Simulation summary

## Bi3SbS3Te3 [R3m], -1% uniaxial strain along [1-100]
PBE+D3(BJ) results
average lateral strain: 0.347 %

## K₄SrSe₂F₂ [P4/mmm], uniaxial [001] strain of +2.4%
PBE+D3 results
calculated minimum direct band gap: 1.354 eV